With r2SCAN, we obtain for Re impurity at the Σ5 (310)[001] symmetric tilt grain boundary in face-centered cubic Cu (substituting on the most compressed Cu site, one solute atom per 0.81 nm²) (remark: this method missed its lab check) a segregation energy from a substitutional site in bulk Cu (negative if bound) of 0.39 eV.